Calculated properties

Within DFT (r2SCAN), the (331) surface of ZrAu2Zn (Fm-3m) is found to have a surface energy per unit area of 1.4 J m⁻².

the H2N–Si(NH)–Si–PH2 dimer reconstruction was studied in DFT (PBE), where its destabilization energy from strain and crowding equals 0.98 eV per dimer and its ionisation energy I equals 3.90 eV.

Zn4Si2O7(OH)2·H2O (Imm2) was studied in hybrid DFT (HSE06), where its calculated direct gap E_g^dir equals 5.46 eV.

Within hybrid DFT (HSE06), BiLa3O4I4 (Pmm2) is found to have a calculated direct gap E_g^dir of 3.92 eV.

Al2O3: α-Al2O3 with 4 N added and 2 O removed, in charge state −2, structure 378a0f was studied in our DFT code (PBEsol), where its energy difference ΔE with respect to the starting configuration equals -0.71 eV.

Ga4Rh4Nd (P4/nmm) was studied in DFT (r2SCAN) (remark: 4f moments left out), where its total magnetic moment per atom equals 0.0 μ_B/atom.

Ni2La2I (P6_3/mmc) was studied in r²SCAN+rVV10, where its atomic volume equals 26 Å³/atom.

ZnTe with P impurities at 10^16.05 cm⁻³, grown at 575 °C under conditions corresponding to 1 on a scale from anion-poor (0) to anion-rich (1) was studied in VASP (PBEsol with hybrid band edges), where its log10 of the hole concentration in cm⁻³ equals 16.37, its acceptor transition level relative to the VBM equals 0.0447 eV and its supersaturation Δμ equals -0.292 eV.

Y2O2ICl (P4mm) was studied in r²SCAN+rVV10, where its ρ equals 5.02 g/cm³, its energy relative to competing phases equals 24 meV per atom and its cohesive energy per atom equals 6.11 eV/atom.

Within DFT (r2SCAN), CuBaAs (P6_3/mmc) is found to have a ρ of 6.08 g/cm³, an energy relative to competing phases of -38 meV per atom, a cohesive energy per atom of 3.84 eV/atom and a D(E_F) of 0.06 per eV per atom.

The (001) surface of ThRhSbN (P4/nmm) was studied in RPBE, where its E_ad of N using RPBE equals 0.13 eV.

a (001)-oriented Pd2Sr3As2 surface (Immm) was studied in DFT (r2SCAN), where its work function equals 2.0 eV.